{"formula": "amorphous Ga-Zn oxide (Ga:Zn = 5:1)", "case": "Ga atom (neighbours O at 1.82, 1.84, 1.89 and 1.90 Å; nearest metal Ga at 3.06 Å; 2.35 Å from the defect) at interstitial H (charge +1; as a hydroxyl; nearest metals Ga at 2.4 Å, Ga at 2.5 Å, Ga at 2.7 Å, Ga at 3.1 Å and Ga at 3.4 Å)", "xc": "HSE06 on r2SCAN geometries", "remark": "such values missed their lab check; a learned potential made the glass; includes a lasting rearrangement of the glass", "C_Q(⁷¹Ga) [MHz]": 17.1, "electric-field-gradient (EFG) asymmetry η": 0.81}